1. rhombohedral PbSnS$_2$ [R$\bar{3}$m], neutral Pb-on-S antisite (PbS) (next to 6 Pb), 32-atom cell, chemical potentials of the pure elements: DFT-r2SCAN formation energy 3.29 eV
2. monoclinic YSc$_4$ [C2/m], neutral Y-on-Sc antisite (YSc), 30 atoms/cell: r²SCAN+D3(BJ) DOS near E$_F$ (about ±0.4 eV) 1.700 states/eV per atom